Simulation summary

GeSi3C3Sn in P3m1, ε_biax = +2.4% in the (11-20) plane; PBE; density of states within about 0.2 eV of the Fermi level 0.158 states/eV per atom; mean in-plane stress, positive in tension 6.900 GPa
ZrNbCN in P4/mmm, ε_biax = +1% in the (001) plane; PBE; volume 12.0 Å³ per atom
WReO6, two-dimensional crystal; PBE (remark: doubtful); density of states within about 0.2 eV of the Fermi level 0.251 states/eV per atom
W2MnAlO8 in Pc; PBE+U; volume 11.2 Å³ per atom